free-standing HfO₂ slab (parent phase: tetragonal P42/nmc, orientation: (101), cation layers: 6), indexed on a 3.6 × 3.6 × 5.2 Å cell, bare, doped with 1 Nb for Hf and 1 N for O per 45 Å² cell, dopants in the outermost cation layer
functional: r²SCAN+rVV10
remark: not checked against measurements; the doped film is only metastable; the k-mesh can miss a band edge
ionisation energy at the face closer to the dopants: 6.82 eV
IP (far surface): 6.91 eV
E_vac − E_CBM at the surface near the dopants: 2.73 eV
E_vac − E_CBM at the far surface: 2.82 eV
calculated band gap (counting any surface states): 4.09 eV

CH₂* → CH* + H* on N/Ti-terminated TiN(100)
functional: r²SCAN+rVV10//rev-vdW-DF2
remark: not checked against measurements
reaction energy at infinite separation of the adsorbed species: 0.61 eV

Sc(OH)⁺ + OH⁻ channel in the electron-impact ion-pair dissociation of gas-phase Sc(OH)₂
functional: PBE0-D3(BJ)//ωB97X-D3(BJ)
remark: not checked against measurements
thermochemical threshold Eth(0 K): 9.66 eV

gaseous Al(CF3)⁺, doublet, cation of: (trifluoromethyl)aluminium
functional: ωB97X-D3(BJ)
Al partial atomic charge (Hirshfeld): 0.83 e
Hirshfeld charge of the trifluoromethyl group: 0.17 e
Hirshfeld spin density on Al: 0.41
Hirshfeld spin population of the trifluoromethyl group: 0.59

gaseous SeI2⁻, doublet, anion of: selenium diiodide
functional: ωB97X-D3(BJ)
Se partial atomic charge (Hirshfeld): -0.23 e
Hirshfeld atomic charge of each I: -0.38 e
Hirshfeld spin density on Se: 0.56
unpaired spin population on each iodine from Hirshfeld analysis: 0.22

wurtzite Al0.67Sc0.33N with Y on 8.33% of the cation sites, (0001) film at -1% biaxial strain, one quasi-random Al28Sc16Y4N48 cell, single domain
functional: r²SCAN
remark: not checked against measurements
piezoelectric tensor element e33: 2.20 C m⁻²
piezoelectric tensor element e31: -0.70 C m⁻²
piezoelectric tensor element e15: -0.34 C m⁻²
effective piezoelectric stress coefficient e31,f of a clamped film: -2.01 C m⁻²

GaN(101̄0) surface terminated by one NH₂ per top-layer Ga and one H per top-layer N, reaction N-H* + N-GaMe2* → (N)2GaMe* + CH4 (later ligand exchange; following N-H* + GaMe3 → N-GaMe2* + CH4; the grafted Ga is bonded to one N and one NH2 of the surface), 0.99 nm² supercell
functional: ωB97M-V//r²SCAN+rVV10
remark: r2SCAN+rVV10 missed its lab check on barriers; a lower path may exist
reaction barrier: 1.95 eV

an isolated pair of neutral P and S atoms, lowest electronic state found, relative to the separate atoms
functional: scalar-relativistic r²SCAN
remark: not checked against measurements
interaction energy ΔE_int at 0.125 Å: 11995.1 eV
interaction energy ΔE_int at 0.15 Å: 8764.6 eV
interaction energy ΔE_int at 0.2 Å: 5072.3 eV
interaction energy ΔE_int at 0.25 Å: 3188.4 eV
interaction energy ΔE_int at 0.3 Å: 2156.7 eV
interaction energy ΔE_int at 0.35 Å: 1559.1 eV